First-principles data

Calculations on a bismuth dopant on a tin site in SnSi3 (space group C2/m) (1 of 8 replaced) with PBE yield a density of states within about 0.4 eV of the Fermi level of 0.228 states/eV per atom.
Calculations on a neutral boron-on-phosphorus antisite defect in InB2P2As (space group I-4m2) (30 atoms/cell) with PBEsol yield a density of states within about 0.4 eV of the Fermi level of 0.114 states/eV per atom.
With r2SCAN, we obtain for Ti4Al2CN (space group P-3m1) a density of states within about 0.4 eV of the Fermi level of 0.403 states/eV per atom.
Calculations on Hf2Ge (space group I4/mcm) with LDA yield a density of states within about 0.4 eV of the Fermi level of 0.418 states/eV per atom.
Calculations on a germanium dopant on an antimony site in γ-MgAgSb (1 of 8 replaced) with LDA yield a density of states within about 0.4 eV of the Fermi level of 0.157 states/eV per atom.
Calculations on a neutral S vacancy (next to 3 Sn) in SnReS4 (space group P-6m2) (24-atom cell) with r²SCAN+rVV10 yield a density of states within about 0.4 eV of the Fermi level of 0.443 states/eV per atom.
With PBEsol, we obtain for a neutral germanium-on-tin antisite defect in SnSi3C2Ge2 (space group P3m1) (32 atoms/cell) (remark: doubtful) a density of states within about 0.4 eV of the Fermi level of 0.121 states/eV per atom.
Calculations on a neutral Cu vacancy in Ag2CuAl2 (space group Immm) (35-atom cell) with PBE yield a density of states within about 0.4 eV of the Fermi level of 0.317 states/eV per atom.
Calculations on a neutral zirconium vacancy in HfZrCN (space group P4/mmm) (32 atoms/cell) with PBE yield a density of states within about 0.4 eV of the Fermi level of 0.190 states/eV per atom.
Calculations on Co2Ir7Ag2Cu (space group Pm) with PBE yield a density of states within about 0.4 eV of the Fermi level of 1.019 states/eV per atom, a spin polarisation near the Fermi level of -0.46 % and a largest spin moment on one atom of 1.539 μB.
With WC, we obtain for LaZr3Si4 (space group Pm) (under -0.75% of biaxial strain in the (001) plane (on the ordered crystal's own axes)) a density of states within about 0.4 eV of the Fermi level of 0.471 states/eV per atom.
With LDA, we obtain for Hf substituting for Ta (site 2 of 2) in Ta4NbC5 (space group R-3m) (8.33% Hf) a density of states within about 0.4 eV of the Fermi level of 0.310 states/eV per atom.
Calculations on Mo3WSi8 (space group Immm) with r2SCAN yield a density of states within about 0.4 eV of the Fermi level of 0.098 states/eV per atom.
Calculations on a neutral Zn vacancy in Zr4ZnGeC2 (space group P-6m2) (32-atom cell) with PBEsol yield a density of states within about 0.4 eV of the Fermi level of 0.513 states/eV per atom.
With PBE, we obtain for an antimony dopant on a silicon site (site 5 of 6) in Si6C5Ge (space group Cm) (16.7% Sb-doped) a density of states within about 0.4 eV of the Fermi level of 0.205 states/eV per atom.
Calculations on α-Fe with r2SCAN yield a density of states within about 0.4 eV of the Fermi level of 0.715 states/eV per atom, a spin polarisation near the Fermi level of -36.85 % and a largest spin moment on one atom of 2.680 μB. Measurements on it find an ordered moment of 2.22 μB (bcc, for Fe, polarised neutron diffraction).
With PBEsol, we obtain for a lead dopant on an indium site in Sr2Pd2In (space group C2/c) (25% Pb-doped) a density of states within about 0.4 eV of the Fermi level of 0.476 states/eV per atom.
Calculations on a neutral O interstitial in Si4Ge3C (space group P-43m) (32-atom cell) with PBE yield a density of states within about 0.4 eV of the Fermi level of 0.065 states/eV per atom.
Calculations on a phosphorus dopant on a carbon site in NbC (space group I4/mmm) (biaxial ε∥ = +1.6% on (001), doping level 1/16) with LAK yield a density of states within about 0.4 eV of the Fermi level of 0.324 states/eV per atom.
With PBEsol, we obtain for a neutral interstitial copper atom in Si4C3Ge (space group Amm2) (32 atoms/cell) a density of states within about 0.4 eV of the Fermi level of 0.156 states/eV per atom.
With PBE, we obtain for a neutral aluminum vacancy in beta-CoAl (32 atoms/cell) a density of states within about 0.4 eV of the Fermi level of 0.408 states/eV per atom.
Calculations on SnSi4C2Ge3 (space group Cm) with GFN1-xTB (tight binding) yield a density of states within about 0.4 eV of the Fermi level of 0.065 states/eV per atom.
Calculations on tetragonal WSi2 ((001) biaxial strain, ε∥ = -2.4%) with revPBE yield a density of states within about 0.4 eV of the Fermi level of 0.148 states/eV per atom.
Calculations on a substitutional aluminum atom in white tin (Sn) (12.5% Al-doped) with PBEsol yield a density of states within about 0.4 eV of the Fermi level of 0.499 states/eV per atom.